1. Zr5InPb3 [P63/mcm, #193], Sn incorporated on the In sublattice, 1/4 substitution: DFT-HSE06 substitution energy -0.58 eV
2. Ca2LaCu(110) surface [P4mm, #99], slab thickness = 7.6 Å: DFT-PBEsol density of states within about 0.2 eV of the Fermi level 1.192 states/eV per atom
3. Ca2Co5Ge4 [C2/m, #12]: DFT-PBEsol volume 15.7 Å³/atom
4. CaFeCoC2(100) surface [I-4m2, #119], slab thickness = 6.8 Å: DFT-r2SCAN electron affinity 4.23 eV
5. La2PbCl2 [P-3m1, #164]: vdW-DF2 computed widest gap near the Fermi level 0.505 eV, computed gap between filled and empty levels 0.505 eV
6. LaScIn [P4/nmm, #129]: DFT-r2SCAN lattice constant a 4.824 Å, lattice constant c 7.774 Å
7. La4RhGa3 [Pmm2, #25], neutral Rh vacancy, 32-atom cell, chemical potentials of the pure elements: DFT-PBEsol formation energy 1.83 eV
8. Sc2Cu2Sn(100) surface [P4/mbm, #127], slab thickness = 10.6 Å: DFT-r2SCAN (remark: doubtful) density of states within about 0.2 eV of the Fermi level 0.715 states/eV per atom
9. Y3RuGa3Ge2 [P31m]: DFT-r2SCAN lattice constant a 6.970 Å, lattice constant c 4.213 Å
10. MgTi3O6(11-20) surface [R-3, #148], slab thickness = 7.7 Å: DFT-HSE06 computed smallest direct gap 1.014 eV
11. Co2ZrSi2 [I4/mmm, #139], Mo incorporated on the Co sublattice, 1/10 substitution: DFT-HSE06 substitution energy 2.07 eV
12. CoNi2Cu5 [Pm, #6], neutral Ni vacancy (next to 1 Co, 7 Cu and 4 Ni), cell size N_atoms = 32: r2SCAN+rVV10 density of states within about 0.4 eV of the Fermi level 0.621 states/eV per atom, spin polarisation near the Fermi level -47.38 %, net spin moment of the cell 11.12 μB, largest spin moment on one atom 2.056 μB
13. Mg2Pd8Zn [Cmmm, #65], Cd incorporated on the Mg sublattice, 1/6 substitution: DFT-r2SCAN lattice constant a 5.620 Å, lattice constant b 5.625 Å, lattice constant c 10.86 Å, mean distance from the doped site to its 12 nearest neighbours 2.811 Å, change in volume per atom 0.535 %
14. BaAs2Te2Se6(110) surface [P-1, #2], slab thickness = 4.3 Å: DFT-r2SCAN ionization potential 4.82 eV
15. HfZr2VTe8 [P2/m, #10], neutral Te vacancy (site 2 of 4), 24-atom cell, chemical potentials of the pure elements: vdW-DF-C09 (remark: doubtful: it includes the strain energy of another functional's geometry) formation energy 3.20 eV
16. SrSnGeO5 [C2/c, #15], neutral Sn vacancy, cell size N_atoms = 32: DFT-PBEsol mean outward shift of the defect site's first shell of neighbours -0.045 Å, largest shift of a host atom 0.676 Å
17. orthorhombic BeSiN2 [Pna21], (100) surface, 12.4 Å film: DFT-r2SCAN surface energy 2.60 J/m2
18. Co4GaAl3 [Pmmm, #47], neutral Al vacancy (site 1 of 2), cell size N_atoms = 32: optPBE-vdW density of states within about 0.4 eV of the Fermi level 0.459 states/eV per atom
19. AlB2-type NbB2: BEEF-vdW density of states within about 0.4 eV of the Fermi level 0.351 states/eV per atom
20. A15 V3Ge [Pm-3n], Mo substituting for V, 4.17% Mo: DFT-r2SCAN lattice constant a 4.744 Å, mean distance from the doped site to its 14 nearest neighbours 2.772 Å, change in volume per atom 0.551 %
21. In2Al3P5 [R3m], (11-20) surface, 8.0 Å film: HSEsol computed smallest direct gap 2.276 eV
22. Ir3Co [Pmmm, #47], Ru incorporated on the Co sublattice, 25% Ru-doped: DFT-HSE06 density of states within about 0.4 eV of the Fermi level 0.570 states/eV per atom, spin polarisation near the Fermi level -0.03 %, net spin moment of the cell 6.779 μB, largest spin moment on one atom 2.321 μB
23. V4MoCr3 [Pmmm, #47], neutral Cr on the Mo site, cell size N_atoms = 32: DFT-HSE06 density of states within about 0.4 eV of the Fermi level 0.791 states/eV per atom
24. CeCoGeH(101) surface [P4/nmm, #129], slab thickness = 10.4 Å: DFT-PBEsol density of states within about 0.2 eV of the Fermi level 1.623 states/eV per atom